DFT results

Calculations on the O-site F dopant in low-density a-InGaZnO4 (4.75 g/cc) (O site originally coordinated by Ga (1.83 Å) and two In (2.10 and 2.21 Å)) with HSE06 (relaxed in HSE06) (remark: a learned potential made the glass; not checked against measurements; one site in one model; includes a lasting rearrangement of the glass) yield an Ec − ε(+/-) of -0.20 eV.

Calculations on the gas-phase reaction Ta(CH3O)5 → Ta(CH3O)4 + CH3O with CCSD(T)//PBE0-D3(BJ) (remark: not checked against measurements) yield a ΔHr(T = 298 K) of 440.4 kJ/mol.

With r2SCAN+rVV10, we obtain for an O atom (in C4H8O; bonded to C, and to Si of the surface) of reacted butanal (turned into C4H10NO (with NH2 from the slab, on Si)) on β-Si3N4 (0001) with surface densities of 6.0 nm⁻² for NH2 and 6.0 nm⁻² for NH (adsorption density 0.67 nm⁻²) (remark: other products may be lower) an internuclear distance of the oxygen-carbon bond of 1.40 angstrom, a bond length between adsorbate O and surface Si of 1.66 angstrom and a vertical offset Δz from the highest non-H atom of the pre-adsorption surface of -0.1 angstrom.

With optB88-vdW//rev-vdW-DF2, we obtain for an adlayer of acac on Ru/Si-terminated CsCl-type RuSi(110) (1.7 nm² cell, acac: acetylacetonate) (remark: not checked against measurements; the surface itself rearranges; a forced packing, past saturation) an adlayer energy of formation normalized per adsorbate, 4.7 adsorbates per nm², reference gases CH4, H2O and H2 of 5.24 eV.

With harmonic transition-state theory on rev-vdW-DF2, we obtain for loss of one I atom from adsorbed SiH2I2 to the surface, forming SiH2I* and I*, on Si-terminated TiSi2 (C54) (111) (remark: this method missed its lab check on barriers; it probably has a faster way to split) a common logarithm of the rate constant of the back reaction in s⁻¹ per site, at 300 °C and unit coverages of 1.0 and a log10 of the reactive sticking probability at 300 °C of -2.9.

With r2SCAN+rVV10, we obtain for monoclinic (P21/c) HfO2 with Cd on 9.38% of the cation sites and compensating vacancies on 4.69% of the O sites (stress-free, one quasi-random Hf29Cd3O61 cell) a mean Bader net atomic charge on cadmium of 1.32 e, a mean Bader net atomic charge on hafnium of 2.71 e and a mean Bader net atomic charge on oxygen of -1.36 e.

Calculations on aqueous Ge–H oxidation of germanium, modeled as a GeH(GeH3)2-H cluster, with H2O2 as the oxidant (1 further explicit water, etchant at 1 mol/L, one-step oxidation) with ωB97M-V/SMD//B3LYP-D4 (remark: this method missed its lab check) yield an electronic energy of the pre-reaction complex with respect to the separated reactants of -21.5 kJ/mol and a ΔE_elec of the product complex vs. separated reactants of -387.7 kJ/mol.

With PBEsol ΔSCF on r2SCAN+rVV10 geometries, we obtain for an N atom (bonded to 2 C and Si; one of 3 alike) of gaseous tris(dimethylamino)silane (SiH(NMe2)3) (isolated gas-phase molecule) a N 1s BE (vs. E_vac, one-point calibration to experiment) of 403.91 eV and a N 1s binding energy shift relative to N bonded to 3 H in gas-phase NH3 of -1.61 eV.